DFT results

PBEsol+D3(BJ) predicts that the (100) surface of BaMgAg (I4/mmm) (9.4 Å film) has an E_vac − EF of 2.7 eV.
DFT (r2SCAN) predicts that the (110) face of Ga₂Pd₂PtRh (Pmc2₁) (3.6 Å slab) has a surface energy γ of 1.8 J/m^2.
hybrid DFT (HSE06) predicts that the (010) face of GaInAsSb (Cm) (10.8 Å slab) has a calculated energy band gap of 1.2 eV.
DFT (r2SCAN) gives MoVN (P4/nmm) a volume of 11 Å³ per atom.
hybrid DFT (HSE06) gives Ga substituting for Ge (6-fold site) in SrGe2O5 (C2/c) (1 in 8) a calculated widest band gap in the vicinity of the Fermi level of 3.490 eV, a calculated energy separation between the highest filled and lowest empty states of 0.215 eV, a total magnetic moment per cell of 1 μ_B and a max. atomic spin moment ms of 0.350 μ_B.
WC gives BiGaTi₃Zr₃Sb (P6̄) a density of electronic states g(E) within roughly 0.4 eV on either side of the Fermi level of 0.617 states/eV per atom.
DFT-PBEsol gives the (101̄1) face of Mg₂SrP₂O₈ (P3̄) (7.8 Å slab) an electron affinity of 2.1 eV.
hybrid DFT (HSE06) gives the (100) face of InCu₂Sc₂ (P4/mbm) (10.7 Å slab) (remark: doubtful: it includes the strain energy of another functional's geometry) a surface energy γ of 1.5 J/m^2.